First-principles data

monoclinic Pd5Pt2Cu4 [C2/m]; r²SCAN; R at λ = 450 nm 59 %; R at λ = 550 nm 64 %; R at λ = 633 nm 68 %; R at λ = 650 nm 69 %
tetragonal TiCuZn2 [P4/mmm]; r²SCAN; R at λ = 450 nm 48 %; R at λ = 550 nm 46 %; R at λ = 633 nm 50 %; R at λ = 650 nm 50 %
CaCu3Rh4O12 [Im-3]; r²SCAN; R at λ = 450 nm 29 %; R at λ = 550 nm 33 %; R at λ = 633 nm 34 %; R at λ = 650 nm 33 %
hexagonal Hf2CuAl3 [P6_3/mmc]; r²SCAN; R at λ = 450 nm 51 %; R at λ = 550 nm 54 %; R at λ = 633 nm 54 %; R at λ = 650 nm 54 %
tetragonal Nd2CdGe2 [P4/mbm]; r²SCAN; R at λ = 450 nm 54 %; R at λ = 550 nm 51 %; R at λ = 633 nm 50 %; R at λ = 650 nm 50 %
Y3Bi2Sb [P-3m1]; r2SCAN+rVV10; R at λ = 450 nm 40 %; R at λ = 550 nm 41 %; R at λ = 633 nm 41 %; R at λ = 650 nm 41 %
tetragonal ScCoIrSi2 [I-4m2]; r²SCAN; R at λ = 450 nm 47 %; R at λ = 550 nm 40 %; R at λ = 633 nm 55 %; R at λ = 650 nm 56 %
TaCoCuAl [F-43m]; r²SCAN; R at λ = 450 nm 45 %; R at λ = 550 nm 55 %; R at λ = 633 nm 55 %; R at λ = 650 nm 54 %
orthorhombic Ti6TaIr5 [Immm]; r²SCAN; R at λ = 450 nm 52 %; R at λ = 550 nm 62 %; R at λ = 633 nm 63 %; R at λ = 650 nm 63 %
tetragonal Ba2Pt4Zn3In [P-4m2]; r²SCAN; R at λ = 450 nm 43 %; R at λ = 550 nm 58 %; R at λ = 633 nm 62 %; R at λ = 650 nm 62 %
tetragonal ScNi2Ga2 [I4/mmm]; r²SCAN; R at λ = 450 nm 44 %; R at λ = 550 nm 45 %; R at λ = 633 nm 55 %; R at λ = 650 nm 56 %
tetragonal CaY2Cu3 [P4/mmm]; r²SCAN; R at λ = 450 nm 31 %; R at λ = 550 nm 42 %; R at λ = 633 nm 50 %; R at λ = 650 nm 56 %
YZn3 [Pnma]; r²SCAN; R at λ = 450 nm 55 %; R at λ = 550 nm 53 %; R at λ = 633 nm 56 %; R at λ = 650 nm 57 %
orthorhombic Hf2TaCo2 [Immm]; r²SCAN; R at λ = 450 nm 56 %; R at λ = 550 nm 60 %; R at λ = 633 nm 59 %; R at λ = 650 nm 60 %
hexagonal NiIr [P-6m2]; r²SCAN; R at λ = 450 nm 67 %; R at λ = 550 nm 68 %; R at λ = 633 nm 67 %; R at λ = 650 nm 67 %
tetragonal Zn5Al2 [P4/mbm]; r²SCAN; R at λ = 450 nm 84 %; R at λ = 550 nm 84 %; R at λ = 633 nm 85 %; R at λ = 650 nm 85 %